Computed values

Formula, Space group, System, experiment, Method, Remark, Formation energy [eV per atom]
Sc3In2N5, C2/m, -, -, DFT (PBE), -, -0.99
Sn₃MgO₄, "Cm, No. 8", "free-standing 2D crystal, 1L nanosheet", -, PBE+D3, doubtful: it includes the strain energy of another functional's geometry, -1.43
indium oxide, "Pbcn, No. 60", -, In2O3 (Ia-3): formation enthalpy -930.9 kJ/mol (298 K), DFT (PBEsol), doubtful: it includes the strain energy of another functional's geometry, -1.63
ordered Cs₀.₂₅Rb₀.₇₅H, "Pm3̄m, No. 221", -, -, optB88-vdW, -, -0.29
Sc₂Ge₂Se₅, "P3̄m1, No. 164", -, -, PET-MAD-S 1.6 (machine-learned potential), doubtful: it includes the strain energy of another functional's geometry, -1.11
Cs5AgSe3, P-62m, -, -, r2SCAN meta-GGA, doubtful: it includes the strain energy of another functional's geometry, -1.04
Zn3CdSe4, P-43m, -, -, DFT (PBEsol), -, -0.56
BaSrTi2O6, Amm2, -, -, vdW-DF-cx, -, -3.51